formula; symmetry; system; method; remark; result; experiment
SiO2; Cc; -; LDA; -; computed band gap 5.5 eV; SiO2 (phase not stated): band gap = 9.1 eV (298 K)
CoMn; Pm3̄m, #221; -; MEAM (force field); -; bulk modulus 177 GPa; -
Ni₄GeSi₃; R3, #146; -; rVV10; -; density of states within about 0.2 eV of the Fermi level 0.354 states/eV per atom; -
InGaN₂; Cm, #8; -0.5% strain applied along the [001] axis; PBEsol; -; volume 13 Å³/atom; -
ScCu₂GaO₄; P3̄m1, #164; -; PBE; doubtful; hole mass (harmonic mean over directions) 1.338 m_e; -
KNaGeAs₂; Ima2, #46; -; WC; doubtful; hole mass (harmonic mean over directions) 1.211 m_e; -
WMo₂VS₈; P3m1, #156; under biaxial strain of +1.5% in the (0001) plane; PBE+D3(BJ); -; "density of states within about 0.4 eV of the Fermi level 0.156 states/eV per atom; spin polarisation near the Fermi level -25.15 %; largest spin moment on one atom 0.728 μB; energy relative to the unstrained cell 6.245 meV/atom; mean in-plane stress, positive in tension 3.934 GPa"; -
Cs₂Ge₂Cl₃Br₃; Cm, #8; -; SevenNet-0 (machine-learned potential); -; bulk modulus 7 GPa; -